DFT results

Q: What does vdW-DF2 give for Pt replacing Pd (4-fold site) in Ag1 La2 P4 Pd3 (C222) (sublattice concentration 1/9)?
A: The substitution energy is 0.05 eV.

Q: What does HSE06 hybrid DFT give for a neutral Pd-on-Al antisite defect in Al1 Pd5 Pt2 (Pbam) (32-atom simulation cell, with respect to the elemental phases) (remark: doubtful: it includes the strain energy of another functional's geometry)?
A: The formation energy E_f is 3.13 eV.

Task: estimate the HSEsol result for a (10-10)-oriented Ga1 Hf2 Mn3 surface (P63/mmc) (4.2 Å thick film) (remark: doubtful: it includes the strain energy of another functional's geometry).
Answer: E_surf 0.72 J/m^2

Q: What does PET-OMat-S (machine-learned potential) give for Te substituting for P (site 2 of 3) in SrP2 (P21/c) (1 in 24)?
A: The substitution energy is 0.57 eV.